Computed values

MgV2O4 in I41/amd, Li substituting for V, 1 in 8; DFT (r2SCAN) (remark: doubtful: the reference from which the result counts may be unsound); substitution energy 0.31 eV
CaSn2, film with its surfaces parallel to the (10-10) planes, ~12 Å thick; HSEsol; calculated band gap 0.00 eV
Sc4Si3GeO14 in R-3m; r2SCAN0; calculated band gap 6.57 eV
V6Cr5In in Immm, orthorhombic; hybrid DFT (HSE06); density of states within about 0.4 eV of the Fermi level 0.553 states/eV per atom
Nb8Cu in Fmmm, orthorhombic; DFT (PBEsol); volume 16.9 Å³ per atom
Ca2IrB in R3m, rhombohedral, neutral V_B, 28-atom simulation cell, with respect to the elemental phases; vdW-DF (remark: doubtful: it includes the strain energy of another functional's geometry); defect formation energy 1.21 eV
TiNbMo2N4 in P-6m2, hexagonal, (11-20) surface plane, 7.1 Å slab; r2SCAN+SOC; surface energy 2.71 J/m²
Ti3Ir in Fm-3m, cubic, (110) surface plane, 4.4 Å slab; rev-vdW-DF2 (remark: doubtful: it includes the strain energy of another functional's geometry); surface energy 2.18 J/m²